DFT results

compound, space group, case, method, mean atomic volume [Å^3/atom]
ordered Al0.5Ga0.5, "P4/mmm, #123", P = 2 GPa, MACE-MPA-0 (machine-learned potential), 16.8